Computed values

optB88-vdW gives CTe2 [P42/mnm] a volume of 36 Å³ per atom.